compound & symmetry & system & functional & remark & result \\
\hline
TiIrRh2 & P4/mmm & - & r²SCAN+SOC & - & volume 14 Å³/atom \\
triclinic Se$_{5}$S$_{3}$ & P1, no. 1 & 6 GPa & HSE06+D3 & - & lowest optical phonon at the zone centre (negative if imaginary) 40.36 cm⁻¹ \\
MoAlB4 & P6/mmm & - & DFT-PBEsol & - & bulk modulus 240 GPa \\
tetragonal PbCdSe$_{2}$ & P4/mmm, no. 123 & - & DFT-r2SCAN & - & density of states within about 0.2 eV of the Fermi level 0.131 states/eV per atom \\
tetragonal CrTa$_{3}$ & P4/mmm, no. 123 & biaxially strained by +2% in the (100) plane, cell otherwise fixed & DFT-HSE06 & without LO-TO splitting & highest zone-center phonon frequency 261 cm-1 \\
cubic Pd$_{2}$P & Fm$\bar{3}$m, no. 225 & - & LDA (VWN) & - & density of states within about 0.2 eV of the Fermi level 0.699 states/eV per atom; mean Fermi velocity 5.558 10⁵ m/s \\
monoclinic ordered GaP$_{0.4}$As$_{0.6}$ & C2, no. 5 & - & SevenNet-0 (machine-learned potential) & - & formation energy -0.4 eV/atom \\
Sr5Te3SSe & Cm & - & SevenNet-0 (machine-learned potential) & - & formation energy -1.9 eV/atom \\
monoclinic FeGa$_{2}$AsS$_{3}$ & Cm, no. 8 & using the Ga$_{2}$AlAsS$_{3}$ cell parameters & DFT-PBEsol & - & net magnetic moment 0.6 μB/atom \\
hexagonal Al$_{3}$Ga$_{2}$NiSc$_{3}$ & P$\bar{6}$2m, no. 189 & - & DFT-PBEsol & without LO-TO splitting & highest zone-center phonon frequency 372 cm-1 \\
trigonal Bi$_{2}$In$_{2}$S$_{5}$ & P$\bar{3}$m1, no. 164 & - & HSE06+D3(BJ) & - & formation energy -0.5 eV/atom \\
monoclinic RuAl & P2$_{1}$/m, no. 11 & using the AlCu cell parameters & DFT-r2SCAN & - & mean distance to the nearest neighbour 2.494 Å; mean distance from the Ru site to its 11 nearest neighbours 2.700 Å \\